Task: estimate the r2SCAN on r2SCAN+rVV10 geometries result for a C atom (in C4H10Al; bonded to 2 H, C and Al; one of 2 alike) of the adsorbed product of the step O-H* + AlEt3 → O-AlEt2* + C2H6 on hydroxyl-terminated α-Al$_2$O$_3$(0001) at a bridging OH coverage of 15.3 nm⁻² (adsorbed at an areal density of 0.73/nm²) (remark: the product may have lower forms).
Answer: C Bader charge (ground state) -0.62 e, q$_{Bader}$(C) with the core hole (hole charge included) -1.28 e, increase in the adsorbate's Bader electron population with the core hole (an overestimate of the charge transfer) 0.10 and spread of the C 1s initial-state shifts across like atoms (highest minus lowest) 0.07 eV

Task: estimate the r2SCAN on r2SCAN+rVV10 geometries result for a C atom (in C5H8O2; bonded to 3 H and C; one of 2 alike) of reacted acetylacetone (enol) (turned into C6H11O2 (with CH3 from the slab, on Si)) on α-cristobalite SiO2(101) with 2.4 OSiMe3 and 2.4 OH per nm² (coverage 0.61 per nm²) (remark: one of several forms of this termination; other products may be lower).
Answer: C Bader charge (ground state) 0.01 e, q$_{Bader}$(C) with the core hole (hole charge included) -1.14 e, increase in the adsorbate's Bader electron population with the core hole (an overestimate of the charge transfer) 0.13 and spread of the C 1s initial-state shifts across like atoms (highest minus lowest) 0.29 eV

Task: estimate the r2SCAN on r2SCAN+rVV10 geometries result for a C atom (in C2H5Zn; bonded to 3 H and C) of the adsorbed product of the step ZnEt2 → ZnEt* + Et* on pristine Ru(0001) (adsorbed at an areal density of 0.99/nm²) (remark: the product may have lower forms).
Answer: C Bader charge (ground state) 0.01 e

Q: What does r2SCAN on r2SCAN+rVV10 geometries give for a C atom (bonded to 3 H and N; one of 6 alike) of intact adsorbed SiH(NMe2)3 on bare (100)-oriented silicon surface with asymmetric dimers in a primitive (2×2) pattern (adsorbed at an areal density of 0.85/nm²) (remark: at best metastable, as a reacted form is lower)?
A: The C Bader charge (ground state) is 0.41 e, the q$_{Bader}$(C) with the core hole (hole charge included) is -0.73 e, the increase in the adsorbate's Bader electron population with the core hole (an overestimate of the charge transfer) is 0.20 and the spread of the C 1s initial-state shifts across like atoms (highest minus lowest) is 0.28 eV.

Q: What does r2SCAN on r2SCAN+rVV10 geometries give for a C atom (in C4H10O3P; bonded to 3 H and C) of reacted BuPO3H2 (split into C4H10O3P (on Zr) and H (on O)) on hydroxyl-covered monoclinic ZrO$_2$($\bar{1}$11) with a bridging OH density of 4.5 × 10¹⁴ cm⁻² (adsorbed at an areal density of 0.75/nm²) (remark: other products may be lower)?
A: The C Bader charge (ground state) is 0.00 e, the q$_{Bader}$(C) with the core hole (hole charge included) is -1.06 e and the increase in the adsorbate's Bader electron population with the core hole (an overestimate of the charge transfer) is 0.07.

Q: What does r2SCAN on r2SCAN+rVV10 geometries give for a C atom (bonded to 3 H and Si; one of 3 alike) of intact adsorbed SiMe3(OMe) on clean CoSi$_2$(111) surface with Si–Co–Si trilayer termination (adsorbed at an areal density of 0.91/nm²) (remark: the hole is probably overscreened in this small cell)?
A: The q$_{Bader}$(C) with the core hole (hole charge included) is -1.47 e and the increase in the adsorbate's Bader electron population with the core hole (an overestimate of the charge transfer) is 0.27.

Task: estimate the r2SCAN on r2SCAN+rVV10 geometries result for a C atom (in C4H10AlO; bonded to H, O and 2 C) of the adsorbed product of the step N-H* + AlMe2(OiPr) → N-AlMe(OiPr)* + CH4 on (10$\bar{1}$0)-oriented AlN whose outermost Al atoms each carry one NH$_2$ and whose outermost N atoms each carry one H (adsorbed at an areal density of 1.08/nm²) (remark: the product may have lower forms).
Answer: C Bader charge (ground state) 0.58 e, q$_{Bader}$(C) with the core hole (hole charge included) -0.53 e and increase in the adsorbate's Bader electron population with the core hole (an overestimate of the charge transfer) 0.11

Q: What does r2SCAN on r2SCAN+rVV10 geometries give for a C atom (in C8H10O2Ru; bonded to 3 C and Ru; one of 2 alike) of reacted tricarbonyl(2,3-dimethylbutadiene)ruthenium (split into C8H10O2Ru (on Al and Ru) and CO (on Ru)) on clean (110) surface of RuAl (adsorbed at an areal density of 1.00/nm²) (remark: other products may be lower; a charge-transfer final state, so the main line may lie higher)?
A: The q$_{Bader}$(C) with the core hole (hole charge included) is -1.22 e and the increase in the adsorbate's Bader electron population with the core hole (an overestimate of the charge transfer) is 0.88.

Task: estimate the r2SCAN on r2SCAN+rVV10 geometries result for a C atom (bonded to H, C and N; one of 2 alike) of intact adsorbed 1,3-dimethylimidazol-2-ylidene on hydrogen-passivated Si$_{0.5}$Ge$_{0.5}$(100)-2×1 surface (one H on each dimer atom) (adsorbed at an areal density of 0.82/nm²) (remark: one random arrangement of the alloy; at best metastable, as a reacted form is lower; a bond of the surface opens; less sure, as electrons probably drifted into a level that the hole pulls down).
Answer: q$_{Bader}$(C) with the core hole (hole charge included) -0.78 e and increase in the adsorbate's Bader electron population with the core hole (an overestimate of the charge transfer) 0.30

Task: estimate the r2SCAN on r2SCAN+rVV10 geometries result for a C atom (in C2H6N; bonded to 3 H and N; one of 2 alike) of the adsorbed product of the step Hf(NMe2)4 → Hf(NMe2)3* + NMe2* on pristine Mo(110) (adsorbed at an areal density of 0.89/nm²) (remark: the product may have lower forms).
Answer: C Bader charge (ground state) 0.37 e, q$_{Bader}$(C) with the core hole (hole charge included) -0.79 e, increase in the adsorbate's Bader electron population with the core hole (an overestimate of the charge transfer) 0.60 and spread of the C 1s initial-state shifts across like atoms (highest minus lowest) 0.28 eV

Q: What does r2SCAN on r2SCAN+rVV10 geometries give for a C atom (in C4H12NSi; bonded to 3 H and Si; one of 2 alike) of the adsorbed product of the step N-H* + SiMe2(NMe2)2 → N-SiMe2(NMe2)* + HNMe2 on Si$_3$N$_4$(0001) (β phase, NH$_2$: 6.0 nm⁻², NH: 6.0 nm⁻²) (adsorbed at an areal density of 0.67/nm²) (remark: the product may have lower forms)?
A: The C Bader charge (ground state) is -0.72 e, the q$_{Bader}$(C) with the core hole (hole charge included) is -1.43 e and the increase in the adsorbate's Bader electron population with the core hole (an overestimate of the charge transfer) is 0.11.

Q: What does r2SCAN on r2SCAN+rVV10 geometries give for a C atom (bonded to 3 H and Al, and to Ir of the surface) of intact adsorbed AlMe2(OiPr) on bare Ir(111) (coverage 0.98 per nm²) (remark: partly dissociated, with a bond stretched by over 18%)?
A: The C Bader charge (ground state) is -0.37 e, the q$_{Bader}$(C) with the core hole (hole charge included) is -1.20 e and the increase in the adsorbate's Bader electron population with the core hole (an overestimate of the charge transfer) is 0.68.